Formula; Symmetry; System; Theory; Remark; Result
monoclinic ordered Ga₀.₇₅In₀.₂₅Bi; Cm, #8; -; revPBE+D3(BJ); doubtful; density of states within about 0.2 eV of the Fermi level 0.068 states/eV per atom
MoWB8; C2/m; +1.2% uniaxial strain along [001]; PET-MAD-S 1.6 (machine-learned potential); -; volume 9 Å³/atom